Simulation summary

Within rVV10, AgP2VS6 (P2/c) (remark: not the ground state) is found to have a near-Fermi-level density of states (DOS, window half-width ≈ 0.4 eV) of 0.273 states/eV per atom, a near-EF spin polarization of 58.98 % and a maximum local spin moment of 1.715 Bohr magnetons.

A (110) film of Co2NiRu2Si10 (thickness: approx. 9 Å, indexing: ordered cell, substitution: W for outermost Co) was studied in r2SCAN, where its work function equals 4.2 eV.

Pd2CuIn3 (P4/mmm) was studied in HSEsol, where its calculated energy band gap equals 0.0 eV.

Within r2SCAN, rhombohedral Al2Co3Ti2(11-20) surface (R3m) (film 5.5 angstroms in thickness) (remark: doubtful) is found to have an average distance from each atom to its closest neighbor of 2.400 Å, a film thickness (nucleus to nucleus) of 4.523 Å and a separation of the closest pair of atoms of 2.346 Å.

Sn substituting for Ti in Ti2GaN (P63/mmc) (1 in 16) was studied in OFR2 (remark: doubtful: it includes the strain energy of another functional's geometry), where its ΔE_sub equals 4.5 eV.

Within HSE06, a neutral gallium interstitial in monoclinic AlGa4P3Sb2 (Cm) (30-atom simulation cell) is found to have a calculated max. energy gap near EF of 1.295 eV and a calculated highest occupied to lowest unoccupied eigenvalue gap of 0.000 eV.

Neutral antisite selenium on the tin sublattice (next to 6 Se) in trigonal Hf2S3Se5Sn2 (P3m1) (36-atom cell, μi = μi(pure element)) was studied in r2SCAN+D3(BJ), where its ΔEf equals 1.9 eV.

Within r2SCAN+rVV10, tetragonal Pd4Sc5Zn (P4/mmm) (remark: doubtful: it includes the strain energy of another functional's geometry) is found to have a formation energy of -0.8 eV per atom.